unsupported 6-cation-layer Hf₀.₅Zr₀.₅O₂ (010) slab cleaved from the centrosymmetric orthorhombic Pbcn phase, indices defined for lattice constants 4.9, 5.7, 5.2 Å, hafnium and zirconium occupying alternate planes, double-sided adsorption with 1 H₂O per side in a 26 Å² cell by HSE06 on r2SCAN+rVV10 geometries (remark: the same calculation in r2SCAN+rVV10 missed its lab check; the bare film is only metastable; it may have no barrier to the lower form; only metastable) => ΔE_ads per H₂O vs. the bare slab (exothermic if negative) -1.164 eV